Computed values

[r2SCAN+U+rVV10] cesium copper manganese bromide (CsCuMnBr6) (space group P1, #1): mean Bader basin volume V_Bader of Cs = 37.5 Å³, mean Bader basin volume V_Bader of Cu = 12.7 Å³, mean Bader basin volume V_Bader of Mn = 10.9 Å³, mean Bader basin volume V_Bader of Br = 34.6 Å³
[r²SCAN] lanthanum zinc germanide (La4Zn5Ge6) (space group Cmc2_1, #36): mean Bader basin volume V_Bader of La = 22.7 Å³, mean Bader basin volume V_Bader of Zn = 17.1 Å³, mean Bader basin volume V_Bader of Ge = 26.4 Å³
[r2SCAN+U] potassium sodium cobalt fluoride (K2NaCoF6) (space group Immm, #71): mean Bader basin volume V_Bader of K = 18.8 Å³, mean Bader basin volume V_Bader of Na = 7.3 Å³, mean Bader basin volume V_Bader of Co = 7.0 Å³, mean Bader basin volume V_Bader of F = 14.7 Å³
[r2SCAN+rVV10] Cu2Mo(NH3)4(CN)8 (space group Fdd2, #43): mean Bader basin volume V_Bader of Cu = 10.9 Å³, mean Bader basin volume V_Bader of Mo = 10.5 Å³, mean Bader basin volume V_Bader of C = 10.0 Å³, mean Bader basin volume V_Bader of N = 18.8 Å³, mean Bader basin volume V_Bader of H = 4.0 Å³
[r2SCAN+rVV10] InGaSn2S5 (space group Cmc21): mean Bader basin volume V_Bader of In = 15.1 Å³, mean Bader basin volume V_Bader of Ga = 12.1 Å³, mean Bader basin volume V_Bader of Sn = 23.2 Å³, mean Bader basin volume V_Bader of S = 26.4 Å³
[r²SCAN] SrCu2Al (space group R3m): mean Bader basin volume V_Bader of Sr = 22.4 Å³, mean Bader basin volume V_Bader of Cu = 22.8 Å³, mean Bader basin volume V_Bader of Al = 18.3 Å³
[r²SCAN] Y-Ni-Al compound Y6Ni2Al (space group Immm, #71): mean Bader basin volume V_Bader of Y = 21.7 Å³, mean Bader basin volume V_Bader of Ni = 27.4 Å³, mean Bader basin volume V_Bader of Al = 41.2 Å³
[r²SCAN] copper indium titanium sulfide (Cu3InTiS4) (space group P2_1/m, #11): mean Bader basin volume V_Bader of Cu = 12.8 Å³, mean Bader basin volume V_Bader of In = 32.5 Å³, mean Bader basin volume V_Bader of Ti = 9.9 Å³, mean Bader basin volume V_Bader of S = 26.9 Å³
[r²SCAN] bismuth tantalum oxide (BiTa7O19) (space group P-6c2, #188): mean Bader basin volume V_Bader of Bi = 18.1 Å³, mean Bader basin volume V_Bader of Ta = 8.9 Å³, mean Bader basin volume V_Bader of O = 13.1 Å³
[r2SCAN+rVV10] cesium nickel chromium sulfide (Cs2NiCrS4) (space group Fddd, #70): mean Bader basin volume V_Bader of Cs = 36.4 Å³, mean Bader basin volume V_Bader of Ni = 12.6 Å³, mean Bader basin volume V_Bader of Cr = 9.9 Å³, mean Bader basin volume V_Bader of S = 30.7 Å³
[r²SCAN] Y2Rh3PtGe4 (space group P-4m2): mean Bader basin volume V_Bader of Y = 15.4 Å³, mean Bader basin volume V_Bader of Rh = 20.1 Å³, mean Bader basin volume V_Bader of Pt = 22.0 Å³, mean Bader basin volume V_Bader of Ge = 15.9 Å³
[r²SCAN] Li6AlSb3 (space group P21/m): mean Bader basin volume V_Bader of Li = 4.2 Å³, mean Bader basin volume V_Bader of Al = 14.3 Å³, mean Bader basin volume V_Bader of Sb = 58.6 Å³
[r2SCAN+U] CdMoO2(PO4) (space group P2_1/c, #14): mean Bader basin volume V_Bader of Cd = 15.0 Å³, mean Bader basin volume V_Bader of Mo = 9.8 Å³, mean Bader basin volume V_Bader of P = 2.8 Å³, mean Bader basin volume V_Bader of O = 14.7 Å³
[r2SCAN+rVV10] C16H12BrMnN2O3S (space group P-1, #2): mean Bader basin volume V_Bader of N = 12.0 Å³, mean Bader basin volume V_Bader of H = 6.4 Å³, mean Bader basin volume V_Bader of Mn = 8.3 Å³, mean Bader basin volume V_Bader of C = 10.4 Å³, mean Bader basin volume V_Bader of O = 20.6 Å³, mean Bader basin volume V_Bader of S = 25.0 Å³
[r²SCAN] Sr-Ir-Al compound SrIrAl2 (space group R-3m, #166): mean Bader basin volume V_Bader of Sr = 21.1 Å³, mean Bader basin volume V_Bader of Ir = 46.4 Å³, mean Bader basin volume V_Bader of Al = 11.4 Å³
[r²SCAN] Mn-Al compound Mn3Al (space group Pmmm, #47): mean Bader basin volume V_Bader of Mn = 14.4 Å³, mean Bader basin volume V_Bader of Al = 12.5 Å³